Computed values

amorphous Al2O3 with 7.2 OH per 100 Å² of surface, inhibitor layer of aniline (bound by aniline + OH* → C6H6N* + H2O), 1.11 nm² cell, 0.9 molecules per nm²; r²SCAN+rVV10 (remark: one patch of a glass that a learned potential made; the slab has a lower form); average length of the N–Al bonds anchoring the molecules to the surface: 1.84 Å; average Bader partial charge of the largest surface-bound fragment of a molecule: -0.84 e; Δμ per cell vs. the uninhibited surface (positive for positive end outward): -0.16 e Å